* HfP2Y [R-3m], (11-20) slab, 3.8 Å film: r²SCAN average nearest-neighbour interatomic distance 2.523 Å, z_max − z_min of the slab's atomic positions 2.184 Å, minimum nearest-neighbour distance 2.468 Å
* Ba2Pd4ScSn3 [P-4m2], neutral scandium-on-palladium antisite defect (Sc(Pd)) (site 3 of 3), 30-atom cell, from the pure elements: r²SCAN E_form 2.1 eV
* TaVCrC2 [R3m], (11-20) surface, 8.9 Å film: HSE (remark: doubtful) electron work function 3.8 eV
* As4BeSn2Zn [I-4]: HSE theoretical band gap E_g 1.1 eV
* Rb2KCoH6 [Fm-3m], Cs substituting for Rb, 1 in 8: r²SCAN substitution energy E_sub 0.1 eV
* CoNi2Sn4 [C2/m], (001) surface, 10.0 Å film: SevenNet-0 (machine-learned potential) surface energy σ 0.6 J m-2
* GaIn2Mg6 [P-62m], (10-10) slab, 13.9 Å film: r²SCAN surface energy σ 0.7 J m-2
* FeRhPd [P4/nmm], (110) surface, 5.7 Å film: r²SCAN theoretical band gap E_g 0.0 eV
* HfN5Ti2Zr2 [I4mm]: HSE mean density of states in a window of roughly ±0.4 eV centred on E_F 0.338 states/eV per atom
* VSb3Se8 [R-3m], sheet, 1 layer: LDA theoretical band gap E_g 0.0 eV
* C4MoZr4 [I4/m]: r²SCAN enthalpy of formation -0.8 eV per atom
* Ca4CuGa [I422], neutral O interstitial, 24-atom cell, from the pure elements: GGA-PBEsol E_form -5.2 eV